{"compound": "SnSiGe2O8", "space_group": "P-1, No. 2", "method": "DFT (LDA)", "remark": "doubtful: it includes the strain energy of another functional's geometry", "mixing energy relative to SnGeO4 and SiGeO4 in the P21/c structure [meV atom⁻¹]": 37.84}